Compound	Symmetry	System	Functional	Remark	Result
tetragonal Ti2NbSn	P4/mmm	Ta replacing Ti, 1 in 16	OFR2	-	density of states within about 0.4 eV of the Fermi level 0.842 states/eV per atom
RbZnP	P63/mmc	(11-20) surface, 8.1 Å film	r2SCAN	-	electron affinity 1.88 eV
half-Heusler ZrPdGe	F-43m	Pt replacing Pd, 1 in 16	r2SCAN	-	lattice constant a 6.136 Å; mean distance from the doped site to its 8 nearest neighbours 2.666 Å; change in volume per atom 0.119 %
rhombohedral BaTiO3	-	Cr replacing Ti, 25% Cr	PBEsol+U	-	net spin moment of the cell 2 μB; largest spin moment on one atom 1.847 μB
monoclinic In2Al2Ga2Te5Se	Cm	-	HSE06+D3	-	theoretical band gap 1.76 eV
HfSnPtS6	-	Al replacing Pt in a sheet, 1 in 4	PBEsol	-	theoretical widest gap near the Fermi level 1.450 eV; theoretical gap between filled and empty levels 0.000 eV
orthorhombic Ir4PtCu	Amm2	-	HSE06	-	density of states within about 0.4 eV of the Fermi level 0.801 states/eV per atom
ZrSn4S7Se3	P3m1	I substituting for Se (site 1 of 3), 1 in 9	r2SCAN	doubtful	theoretical widest gap near the Fermi level 0.467 eV